| Formula | Case | Method | Remark | Result |
|---|---|---|---|---|
| hydroxylated alpha-Al₂O₃ (0001) carrying 15.3 × 10¹⁴ bridging OH/cm² | loss peak (mostly the O-H stretch of OH bonded to two Al; the higher in wavenumber of 2 such) in the infrared difference spectrum (after less before, reacting groups only, field normal to the surface, 20 cm-1 line width) of the step O-H* + O-HfCl3* → (O)2HfCl2* + HCl (earlier: HfCl4 binds at O-H and loses Cl as HCl), 1.4 nm² cell | r²SCAN+rVV10 | not checked against measurements; the product may have lower forms | infrared (IR) absorption intensity lost per simulation cell, as for one line of the same height 14 km/mol |
| B3 AlP | As_P defect, in the growth that favours it most, with chemical potentials relative to the elements of 0 eV for As and -0.24 eV for P | r²SCAN with HSE06 band edges | not checked against measurements | formation energy in the 0 charge state with the Fermi level at the valence band maximum 0.05 eV; ΔH_f (E_F = E_VBM + E_g/2) 0.05 eV |
| surface reaction CH₃* + O* ⟶ CH₂* + OH* on the Co(0001) slab | - | harmonic transition-state theory on RPBE//rev-vdW-DF2 | - | log₁₀(k_1/s⁻¹), forward step, per site with θ = 1 for each adsorbed reactant, T = 200 °C 0.4; log₁₀(k_1/s⁻¹), forward step, per site with θ = 1 for each adsorbed reactant, T = 300 °C 2.6; log₁₀(k_1/s⁻¹), forward step, per site with θ = 1 for each adsorbed reactant, T = 400 °C 4.2; log10 of the reverse rate constant in s⁻¹ at 300 °C, per site at unit coverages 6.2 |
| neutral H atom interacting with a neutral Zn atom in vacuum | lowest electronic state found, head-on collision, by centre-of-mass energy | scalar-relativistic CCSD(T) | not checked against measurements | distance of closest approach r_0 at E = 1000 eV 0.1608 Å; distance of closest approach r_0 at E = 3000 eV 0.0812 Å |
| gas-phase reaction Hf(CH3O)(MeCp)2(CH3) + Si(OH)(NH2)3 → Hf(OSi(NH2)3)(CH3O)(MeCp)2 + CH4 | second reactant: a molecular model of a silanol on nitride; surface modeled: silicon nitride | transition-state theory with Eckart tunneling on ωB97M-V//ωB97X-D3(BJ) | not checked against measurements | decadic logarithm of the reaction rate constant in cm³ per molecule per second at 100 °C in the high-pressure limit -21.1; decadic logarithm of the reaction rate constant in cm³ per molecule per second at 200 °C in the high-pressure limit -20.4; decadic logarithm of the reaction rate constant in cm³ per molecule per second at 300 °C in the high-pressure limit -19.9; decadic logarithm of the reaction rate constant in cm³ per molecule per second at 400 °C in the high-pressure limit -19.5 |
| the reaction SiI2CH3* → CH3* + SiI2* on Si-terminated PtSi(011) (axes b < a < c) | - | harmonic transition-state theory on rev-vdW-DF2 | this method missed its lab check on barriers | log10 of the forward rate constant in s⁻¹ at 200 °C -0.1; log10 of the forward rate constant in s⁻¹ at 300 °C 2.1; log10 of the forward rate constant in s⁻¹ at 400 °C 3.8; log10 of the reverse rate constant in s⁻¹ at 300 °C, per site at unit coverages -1.1 |
| the reaction Hhfac* → hfac* + H* on Rh(111) | Hhfac: hexafluoroacetylacetone (enol), hfac: hexafluoroacetylacetonate | RPBE//rev-vdW-DF2 | the reactant is unbound in this method, so this means little | forward activation barrier from the adsorbed reactant 0.92 eV |
| wurtzite AlN with Zr on 6.25% of the cation sites and compensating vacancies on 2.08% of the cation sites | stress-free, one quasi-random Al44Zr3N48 cell, single domain | r²SCAN+rVV10 | not checked against measurements | e33 2.09 C m⁻²; e31 -0.62 C m⁻²; e15 -0.28 C m⁻²; e31,f -1.35 C m⁻² |